Simulation summary

| Formula | Symmetry | Theory | Frequency of the lowest Γ-point optical mode (negative values denote imaginary frequencies) [cm-1] |
|---|---|---|---|
| FeNiBi2 | Cmmm | MACE-MPA-0 (machine-learned potential) | 27.37 |